Calculated properties

[PBEsol on HSE06 geometries] o-hafnia [Pca2_1], point defect V_Hf, charge -1, spin 1/2, about C1 symmetry, nucleus: O with 4 Hf at 2.14 to 2.29 Å, 2.48 Å from the atom with the most spin (remark: the state is in doubt; the electron may be partly the host's own): isotropic ¹⁷O hyperfine coupling a = -0.06 MHz, axial ¹⁷O hyperfine coupling b (A∥ = a + 2b) = -5.81 MHz, quadrupole coupling eQVzz/h of ¹⁷O = -1.11 MHz, net spin on the atom (in its Voronoi cell) = 0.035 electrons
[HSE06] quartz (silica) [P3_221], nearest-neighbor Sn_Si–H_i pair, charge 0, spin 1/2, about C1 symmetry, nucleus: O with 2 Si at 1.62 Å, 3.4 Å from the atom with the most spin: isotropic ¹⁷O hyperfine coupling a = -7.48 MHz, axial ¹⁷O hyperfine coupling b (A∥ = a + 2b) = -1.31 MHz, quadrupole coupling eQVzz/h of ¹⁷O = -5.34 MHz, field-gradient asymmetry η = 0.22, net spin on the atom (in its Voronoi cell) = 0.019 electrons, net s spin on the atom (in its PAW sphere) = 0.001 electrons